DFT results

A C atom (in a molecule with no bond to the surface; bonded to H and 2 N; C-N 1.32 to 1.36 Å) of intact adsorbed 1,2,4-triazole on silanol-terminated SiO2 (α-cristobalite, (101) face) with 4.9 single ≡Si–OH sites per nm² (coverage 0.61 per nm²) was studied in HSE06 ΔSCF on r²SCAN+rVV10 geometries (remark: not checked against measurements), where its core-level C 1s binding-energy shift (relative to C bonded to H and 2 N in gaseous triazole, 1.32 and 1.36 Å from its heavy neighbours) equals 0.42 eV.
A C atom (bonded to 3 H and S) of intact adsorbed MeSO3H on adsorbate-free Ru (0001) facet (coverage 0.99 per nm²) was studied in PBEsol ΔSCF on r²SCAN+rVV10 geometries (remark: not checked against measurements; at best metastable, as a reacted form is lower; the hole is probably overscreened in this small cell; a charge-transfer final state, so the main line may lie higher), where its core-level C 1s binding-energy shift (relative to C bonded to 3 H and S in gaseous MeSO3H, after adding the adsorbate-free surface's work function) equals -0.15 eV.
Within r²SCAN ΔSCF on r²SCAN+rVV10 geometries, a C atom (bonded to 3 H and C) of intact adsorbed EtOH on bare monoclinic HfO2(001) (coverage 0.95 per nm²) (remark: not checked against measurements; the surface is metastable, as it has a lower form; at best metastable, as a reacted form is lower) is found to have a core-level C 1s binding-energy shift (relative to C bonded to 3 H and C in gaseous EtOH) of 0.26 eV, an initial-state part of the C 1s shift (relative to C bonded to 3 H and C in gaseous EtOH) of 1.40 eV and a final-state (screening) part of the C 1s shift (relative to C bonded to 3 H and C in gaseous EtOH) of -1.14 eV.
A C atom (in C4H13N2Si; bonded to 3 H and N; one of 4 alike) of the adsorbed product of the step O-H* + SiH(NMe2)3 → O-SiH(NMe2)2* + HNMe2 on hydroxylated α-Al2O3(0001), with 15.3 bridging OH per nm² (coverage 0.73 per nm²) was studied in HSE06 ΔSCF on r²SCAN+rVV10 geometries (remark: not checked against measurements; the product may have lower forms), where its core-level C 1s binding-energy shift (relative to C bonded to 3 H and N in gaseous SiH(NMe2)3) equals -0.80 eV.